Calculated properties

orthorhombic Ac$_2$SnO (#63)
functional: DFT-r2SCAN
mass density: 7.92 g/cm³
decomposition energy (negative if stable): -1 meV atom⁻¹
cohesive energy of the solid: 5.30 eV/atom
DOS(E$_F$): 0.05 per eV per atom

L10 MnPd
functional: DFT-r2SCAN
mass density: 9.12 g/cm³
decomposition energy (negative if stable): -79 meV atom⁻¹
cohesive energy of the solid: 4.21 eV/atom
DOS(E$_F$): 0.11 per eV per atom

monoclinic YNiZn$_{11}$ (#12)
functional: DFT-r2SCAN
mass density: 7.52 g/cm³
decomposition energy (negative if stable): 21 meV atom⁻¹
cohesive energy of the solid: 2.17 eV/atom
DOS(E$_F$): 0.37 per eV per atom

tetragonal K$_5$In$_4$Br$_9$ (#139)
functional: r2SCAN+rVV10
mass density: 3.63 g/cm³
decomposition energy (negative if stable): 30 meV atom⁻¹
cohesive energy of the solid: 2.98 eV/atom

orthorhombic Y$_2$Hf$_4$Ga$_3$N$_3$ (#63)
functional: DFT-r2SCAN
mass density: 9.64 g/cm³
decomposition energy (negative if stable): 49 meV atom⁻¹
cohesive energy of the solid: 5.99 eV/atom
DOS(E$_F$): 0.37 per eV per atom

rhombohedral CaHfO$_3$ (#148)
functional: DFT (LDA)
mass density: 6.86 g/cm³
decomposition energy (negative if stable): 34 meV atom⁻¹

triclinic Nb$_4$Te$_3$Br$_5$ (#1)
functional: r2SCAN+D4
mass density: 6.01 g/cm³
decomposition energy (negative if stable): 23 meV atom⁻¹
DOS(E$_F$): 0.35 per eV per atom

monoclinic Sr$_2$Fe$_2$GeO$_7$ (#4)
functional: r2SCAN+U
mass density: 4.37 g/cm³
decomposition energy (negative if stable): 4 meV atom⁻¹